Simulation summary

compound & case & functional & remark & water coverage [H2O per nm²] \\
\hline
(201) surface of antipolar orthorhombic (Pbca) ZrO2 & long axis a, with water at a chemical potential of -1.5 eV from a free molecule's energy at 0 K, lowest termination found & r2SCAN+rVV10 & not checked against measurements & 4.0 \\
(011) surface of antipolar orthorhombic (Pbca) HfO2 & long axis a, with water at a chemical potential of -1.5 eV from a free molecule's energy at 0 K, lowest termination found & r2SCAN+rVV10 & not checked against measurements & 4.1 \\
(211) surface of antipolar orthorhombic (Pbca) Hf0.5Zr0.5O2 & long axis a, with water at a chemical potential of -1.5 eV from a free molecule's energy at 0 K, lowest termination found & r2SCAN+rVV10 & not checked against measurements & 4.4 \\
(11-20) surface of wurtzite (P63mc) AlN & with water at a chemical potential of -1.0 eV from a free molecule's energy at 0 K, lowest termination found & r2SCAN+rVV10 & not checked against measurements & 11.2 \\
(001) surface of anatase (I41/amd) TiO2 & with water at a chemical potential of -1.0 eV from a free molecule's energy at 0 K, lowest termination found & r2SCAN+rVV10 & not checked against measurements & 5.3 \\